- monoclinic GaTaS2Se2 [P2/m, monoclinic]: PBE+D3(BJ) avg. NN distance at the Ta site (6 neighbors) 2.501 Å